First-principles data

An added P atom (bonded to 3 C at 1.89 Å; 0.6 Å into the 4H-SiC from the interface at the Si face (0001) of 4H-SiC) at a C dangling bond (backed by three C, a C on a Si site of the top layer) with P in place of the C (charge 0; 0.6 Å into the 4H-SiC from the interface at the Si face (0001) of 4H-SiC) in a stack of 4H-SiC/SiO₂ heterostructure formed on the polar faces (model no. 4) was studied in r2SCAN ΔSCF on HSE06 geometries (remark: atoms' shifts narrowly missed their lab check; one small model of the interface), where its P 2p3/2 core-electron binding energy (CEBE) from the 4H-SiC VBM, with one-line calibration to experiment equals 128.92 eV. A P atom (bonded to 3 Cl, and to Al of the surface) of intact adsorbed PCl3 on bare α-Al2O3(0001) (coverage 0.73 per nm²) was studied in HSE06 ΔSCF on r2SCAN+rVV10 geometries (remark: its lab check passed, but had no case like this; at best metastable, as a reacted form is lower; less sure, as electrons probably drifted into a level that the hole pulls down), where its P 2p3/2 binding energy (referenced to the vacuum level of the adsorbate-free surface, calibrated to one measured line) equals 139.76 eV. An added P atom (bonded to 3 O at 1.59 to 1.64 Å; 4.3 Å into the amorphous SiO2 from the interface) at a Si dangling bond (backed by three O) with P in place of the Si (charge 0; 4.3 Å into the amorphous SiO2 from the interface) in a stack of SiO₂/Si₀.₇₅Ge₀.₂₅(110) strained to Si was studied in r2SCAN ΔSCF on HSE06 geometries (remark: atoms' shifts narrowly missed their lab check; one small model of the interface), where its P 2p3/2 core-level energy below the Si₀.₇₅Ge₀.₂₅ valence band maximum, with one-point calibration to experiment equals 133.11 eV. A P atom (bonded to 3 O and C) of intact adsorbed BuPO3H2 on Ru(0001), with a quarter layer of O in hcp hollows (2×2) (coverage 0.57 per nm²) was studied in PBEsol ΔSCF on r2SCAN+rVV10 geometries (remark: its lab check passed, but had no case like this), where its P 2p3/2 binding energy (referenced to the Fermi level, calibrated to one measured line) equals 133.12 eV.